DFT results

r2SCAN meta-GGA run on substitutional zinc on an tungsten site in a-W39Si23N38, mean of the per-site values (remark: not checked against measurements; a learned potential made the glass; some hops don't start from their lowest state; sites were chosen for an easy hop of the host's atom) finished: barrier to hop into a neighbouring W vacancy = 0.59 eV